{"formula": "In3GaAsPSb2", "sg": "Cm, no. 8", "xc": "DFT (PBEsol)", "bulk modulus [GPa]": 53}
{"formula": "ordered HgS0.8Se0.2", "sg": "Imm2, no. 44", "xc": "r2SCAN meta-GGA", "formation energy [eV/atom]": -0.23}